DFT results

- trigonal Pt3C2O2 in P-31m: r2SCAN+rVV10 flat-surface absorptance averaged over the solar spectrum 48 %, plasmonic FOM (−Re ε/Im ε) at 1064 nm 1.59, reflectance R at λ = 1064 nm 69 %, visible light transmission (VLT) at 10 nm film thickness 53 %, difference in reflectivity between polarization directions at a wavelength of 1064 nm 53 points, principal plasma energy ratio ħω_p,mid/ħω_p,max 1
- orthorhombic MoNiSi in Cmcm: DFT-r2SCAN flat-surface absorptance averaged over the solar spectrum 41 %, plasmonic FOM (−Re ε/Im ε) at 633 nm 0.00, reflectance R at λ = 633 nm 59 %, visible light transmission (VLT) at 10 nm film thickness 18 %, difference in reflectivity between polarization directions at a wavelength of 633 nm 1 points, imaginary part of the interband dielectric function averaged over 800–2500 nm 42.8
- cubic Pt2Ge in Fm-3m: DFT-r2SCAN flat-surface absorptance averaged over the solar spectrum 37 %, plasmonic FOM (−Re ε/Im ε) at 800 nm 0.42, reflectance R at λ = 800 nm 63 %, visible light transmission (VLT) at 10 nm film thickness 26 %, difference in reflectivity between polarization directions at a wavelength of 800 nm 0 points, principal plasma energy ratio ħω_p,mid/ħω_p,max 1
- orthorhombic LuNiIn4 in Cmcm: DFT-r2SCAN flat-surface absorptance averaged over the solar spectrum 34 %, plasmonic FOM (−Re ε/Im ε) at 633 nm 0.32, reflectance R at λ = 633 nm 65 %, visible light transmission (VLT) at 10 nm film thickness 16 %, difference in reflectivity between polarization directions at a wavelength of 633 nm 12 points, imaginary part of the interband dielectric function averaged over 800–2500 nm 45.3
- cubic PtGaAl in F-43m: DFT-r2SCAN flat-surface absorptance averaged over the solar spectrum 19 %, plasmonic FOM (−Re ε/Im ε) at 532 nm 2.92, reflectance R at λ = 532 nm 82 %, visible light transmission (VLT) at 10 nm film thickness 54 %
- trigonal LiMgIn in P3m1: DFT-r2SCAN flat-surface absorptance averaged over the solar spectrum 30 %, plasmonic FOM (−Re ε/Im ε) at 250 nm 3.04, reflectance R at λ = 250 nm 80 %, visible light transmission (VLT) at 10 nm film thickness 11 %, difference in reflectivity between polarization directions at a wavelength of 250 nm 13 points
- cubic ScGa in Pm-3m: DFT-r2SCAN flat-surface absorptance averaged over the solar spectrum 42 %, plasmonic FOM (−Re ε/Im ε) at 555 nm 0.11, reflectance R at λ = 555 nm 58 %, visible light transmission (VLT) at 10 nm film thickness 18 %, difference in reflectivity between polarization directions at a wavelength of 555 nm 0 points, principal plasma energy ratio ħω_p,mid/ħω_p,max 1
- hexagonal Li5Cd3 in P6_3/mcm: DFT-r2SCAN flat-surface absorptance averaged over the solar spectrum 17 %, plasmonic FOM (−Re ε/Im ε) at 633 nm 2.29, reflectance R at λ = 633 nm 84 %, visible light transmission (VLT) at 10 nm film thickness 39 %, difference in reflectivity between polarization directions at a wavelength of 633 nm 5 points, principal plasma energy ratio ħω_p,mid/ħω_p,max 0.66
- SnSbTe in P4/nmm: DFT-r2SCAN flat-surface absorptance averaged over the solar spectrum 26 %, plasmonic FOM (−Re ε/Im ε) at 633 nm 0.82, reflectance R at λ = 633 nm 78 %, visible light transmission (VLT) at 10 nm film thickness 13 %, difference in reflectivity between polarization directions at a wavelength of 633 nm 1 points, imaginary part of the interband dielectric function averaged over 800–2500 nm 57.8
- hexagonal LiCu2Sn in P6_3/mmc: DFT-r2SCAN flat-surface absorptance averaged over the solar spectrum 44 %, plasmonic FOM (−Re ε/Im ε) at 250 nm 0.58, reflectance R at λ = 250 nm 51 %, visible light transmission (VLT) at 10 nm film thickness 42 %, difference in reflectivity between polarization directions at a wavelength of 250 nm 0 points, principal plasma energy ratio ħω_p,mid/ħω_p,max 0.93
- trigonal Pt2Ga3 in P-3m1: DFT-r2SCAN flat-surface absorptance averaged over the solar spectrum 44 %, plasmonic FOM (−Re ε/Im ε) at 633 nm 0.00, reflectance R at λ = 633 nm 47 %, visible light transmission (VLT) at 10 nm film thickness 22 %, difference in reflectivity between polarization directions at a wavelength of 633 nm 5 points, imaginary part of the interband dielectric function averaged over 800–2500 nm 19.6
- YIr2Si2 in I4/mmm: r2SCAN+rVV10 flat-surface absorptance averaged over the solar spectrum 47 %, principal plasma energy ratio ħω_p,mid/ħω_p,max 0.70, average C_abs/V of a small sphere in water (λ = 400–700 nm) 17.8 μm² per μm³